{"formula": "MgHfCu4", "sg": "F-43m", "xc": "HSE06 hybrid DFT", "bulk elastic modulus [GPa]": 116}